r²SCAN+rVV10 predicts that (Zn, Hf)-codoped w-GaN with Zn on 4.17% and Hf on 4.17% of cation sites (stress-free, one quasi-random Ga44Zn2Hf2N48 cell, uniform polarization reversal through the layered hexagonal structure) (remark: not checked against measurements) has a barrier height for polarization switching of 429.3 meV per formula unit, an energy difference between the reversed and initial states at fixed dopant positions of 1.2 meV per formula unit and a Ps = ΔP/2 along the c axis of 131.8 μC cm⁻².

ωB97X-D3(BJ) gives gaseous ReF4 (name: rhenium tetrafluoride) a Hirshfeld charge on Re of 0.82 e, a q_Hirshfeld per F atom of -0.20 e, a Hirshfeld spin population on the Re atom of 2.58 and a spin population (Hirshfeld) of each fluorine atom of 0.10.

r²SCAN+rVV10 gives vacancy-compensated Zn-doped Pca2₁ HfO2, Zn on 9.38% of cation sites and vacancies on 4.69% of O sites (stress-free, one quasi-random Hf29Zn3O61 cell) an effective coordination number of zinc of 4.8, an average bond length lav of Zn of 2.078 Å, an effective coordination number of hafnium of 6.5, an average bond length lav of Hf of 2.120 Å, an effective coordination number of oxygen of 3.4 and an average bond length lav of O of 2.117 Å.

hybrid DFT (HSE06) predicts that a V_Ga + 3H complex near the amorphous Al2O3/amorphous InGaZnO4 interface (0.4 Å into the amorphous InGaZnO4 from interface 1) (remark: one site in one model; includes a wider rearrangement of the stack; not checked against measurements) has a total energy gain from adding 3 free H atoms, charge state +2 throughout of 12.60 eV, a total energy gain from adding 3 free H atoms, charge state +1 throughout of 11.65 eV, a total energy gain from adding 3 free H atoms, charge state 0 throughout of 13.49 eV and an Eb relative to 3 free H atoms (positive if bound), EF at midgap of a-InGaZnO4 of 12.46 eV.